First-principles data

HSE06 ΔSCF on r²SCAN geometries predicts that an Y-for-Al substitution in 2H-AlN (charge 0, atom: Al with 4 N at 1.89 to 1.95 Å, 4.9 Å from the defect) (remark: such values missed their lab check, which had only other elements) has an Al 2p core-level shift relative to the perfect crystal of 0.25 eV.

r²SCAN ΔSCF gives interstitial C in alpha-Al2O3 in R-3c (charge +4, atom: Al with 5 O at 1.70 to 2.01 Å and 1 C at 2.18 Å, 2.2 Å from the defect) (remark: such values missed their lab check, which had only other elements; metastable, as the same atoms form a lower defect) an Al 2p core-level shift relative to the perfect crystal of 2.27 eV, an initial-state Al 2p binding-energy shift with respect to the pristine crystal of 2.25 eV and a final-state contribution to the Al 2p core-level shift relative to the perfect crystal of 0.02 eV.